1. SiHCl₃ adsorbed on the CH₂CHCH₂-precovered Si-terminated NiSi₂(111) surface (5.2 CH₂CHCH₂/nm²), 1.15 nm² of surface per periodic cell: rev-vdW-DF2 (remark: the surface itself rearranges; the layer has a lower arrangement that the search missed; the search may have missed a lower arrangement of the layer) net QTAIM charge on the adsorbate -0.01 e, work-function difference between the surface with and without the adsorbate -0.11 eV, wavenumber of the stiffest harmonic adsorbate mode 2230 cm^-1
2. Ir(C₂H₄)₂(C5H7O2) on B-precovered Ir(111) (23.0 B per nm²), 1.61 nm² cell, acac: acetylacetonate: rev-vdW-DF2 (remark: the layer has a lower arrangement that the search missed; the search may have missed a lower arrangement of the layer) net QTAIM charge on the adsorbate 0.02 e, work-function difference between the surface with and without the adsorbate -1.30 eV, wavenumber of the stiffest harmonic adsorbate mode 3117 cm^-1
3. CH₃CH₂O on Mo(110) at an initial Cp coverage of 2.3 nm⁻², 1.75 nm² of surface per periodic cell: rev-vdW-DF2 net QTAIM charge on the adsorbate -0.65 e, work-function difference between the surface with and without the adsorbate -0.09 eV, wavenumber of the stiffest harmonic adsorbate mode 3005 cm^-1
4. Ru(dmbd)(CO)3 adsorbed on Ru(10-15) precovered with 1.2 dmbd per nm², 1.69 nm² cell, dmbd: 2,3-dimethylbutadiene: rev-vdW-DF2 (remark: an adsorbed state may be short-lived) net QTAIM charge on the adsorbate -1.61 e, work-function difference between the surface with and without the adsorbate 0.12 eV, wavenumber of the stiffest harmonic adsorbate mode 3093 cm^-1
5. SiH3SiH2SiH2 adsorbed on Si-terminated C54-TiSi2(111) precovered with 3.9 (Cp) per nm², 1.82 nm² of surface per periodic cell: rev-vdW-DF2 (remark: an adsorbed state may be short-lived; the layer has a lower arrangement that the search missed) net QTAIM charge on the adsorbate -0.08 e, work-function difference between the surface with and without the adsorbate -0.08 eV, wavenumber of the stiffest harmonic adsorbate mode 2164 cm^-1
6. Hf(OEt)4 adsorbed on hydroxylated anatase TiO2(001), with 4.7 terminal OH per nm², 0.39 intact molecules per nm²: r2SCAN+rVV10 (remark: the real surface's reconstruction is left out) net atoms-in-molecules (Bader) charge on the adsorbate 0.26 e, adsorption-induced vacuum level shift -0.71 eV
7. cyclo[C(CH)CCCHCH] on D0₂₃ ZrAl₃(110) with Al termination: rev-vdW-DF2 net QTAIM charge on the adsorbate -3.60 e, ΔΦ (after minus before adsorption) at one adsorbate per 1.47 nm² -0.23 eV, wavenumber of the stiffest harmonic adsorbate mode 3112 cm^-1
8. SiH₂CH₃ adsorbate on the CoSi(100) slab with mixed Co–Si termination and a pre-existing adlayer of 4.3 PF₃ units per nm², 1.17 nm² of surface per periodic cell: rev-vdW-DF2 net QTAIM charge on the adsorbate 0.20 e, work-function difference between the surface with and without the adsorbate -0.28 eV, wavenumber of the stiffest harmonic adsorbate mode 3083 cm^-1
9. Ta(CH3)3Cl adsorbed on Al-terminated Al3Ta(110) precovered with 2.9 C2H5 per nm², 1.4 nm² cell: rev-vdW-DF2 net QTAIM charge on the adsorbate -1.68 e, work-function difference between the surface with and without the adsorbate -0.34 eV, wavenumber of the stiffest harmonic adsorbate mode 3040 cm^-1
10. CHCCHCH₂CHC/Pt(111) adsorption system: rev-vdW-DF2 net QTAIM charge on the adsorbate -0.23 e, ΔΦ (after minus before adsorption) at one adsorbate per 1.29 nm² -0.99 eV, wavenumber of the stiffest harmonic adsorbate mode 3036 cm^-1
11. Ni(dmap)2 adsorbed on Ni/Si-terminated NiSi(111), dmap: 1-dimethylamino-2-propoxide: rev-vdW-DF2 (remark: some starts fell apart, so it may be short-lived) net QTAIM charge on the adsorbate -1.61 e, ΔΦ (after minus before adsorption) at one adsorbate per 1.54 nm² -1.28 eV
12. SiMe2(NMe2)2 adsorbed on bare Pd(111), coverage 0.95 per nm², intact: r2SCAN+rVV10 net atoms-in-molecules (Bader) charge on the adsorbate 0.21 e, ΔΦ_ads -1.87 eV
13. atomic N adsorbed on GaAs(100)-(2×2), ending in As dimers with one H each, coverage 0.78 per nm²: r2SCAN+rVV10 (remark: at best metastable, as a reacted form is lower in r2SCAN+rVV10; a bond of the surface opens) net atoms-in-molecules (Bader) charge on the adsorbate -1.51 e, adsorption-induced vacuum level shift -0.05 eV, absolute Hirshfeld spin moment of the adsorbate 0.06 μB
14. Cu(cod) adsorbed on Al/Cu-terminated θ-CuAl2(101), cod: 1,5-cyclooctadiene: rev-vdW-DF2 net QTAIM charge on the adsorbate -0.58 e, ΔΦ (after minus before adsorption) at one adsorbate per 1.41 nm² -0.79 eV, wavenumber of the stiffest harmonic adsorbate mode 3036 cm^-1
15. dmap adsorbed on Al-terminated NiAl(100), dmap: 1-dimethylamino-2-propoxide: rev-vdW-DF2 net QTAIM charge on the adsorbate -1.11 e, ΔΦ (after minus before adsorption) at one adsorbate per 1.0 nm² -1.36 eV, wavenumber of the stiffest harmonic adsorbate mode 3019 cm^-1
16. Cp adsorbed on Al/Cu-terminated η2-CuAl(001) (axes b < c < a): rev-vdW-DF2 net QTAIM charge on the adsorbate -0.71 e, ΔΦ (after minus before adsorption) at one adsorbate per 1.23 nm² -0.19 eV, wavenumber of the stiffest harmonic adsorbate mode 3133 cm^-1